{"compound": "Ra2DyNbO6", "space_group": "Fm-3m", "method": "r2SCAN", "remark": "4f levels left out", "calculated band gap E_g [eV]": 3.5}
{"compound": "SrCd2Br6", "space_group": "C2/m", "method": "rev-vdW-DF2", "calculated band gap E_g [eV]": 2.8}
{"compound": "behierite (TaBO4)", "method": "DD-r2SCANH with spin-orbit coupling", "calculated band gap E_g [eV]": 6.0}
{"compound": "TlYO2Br2", "space_group": "Pmmn", "method": "HSE06", "calculated band gap E_g [eV]": 1.9}
{"compound": "LiY2Ru", "space_group": "Fm-3m", "method": "r2SCAN+rVV10", "calculated band gap E_g [eV]": 0.0}
{"compound": "PbCd2TiO6", "space_group": "R3", "method": "HSE06", "calculated band gap E_g [eV]": 2.5}
{"compound": "CO2 phase I", "method": "DD-r2SCANH", "calculated band gap E_g [eV]": 12.2}
{"compound": "Ba2GaSbO6", "space_group": "Fm-3m", "method": "an optimally tuned hybrid with spin-orbit coupling", "calculated band gap E_g [eV]": 2.8}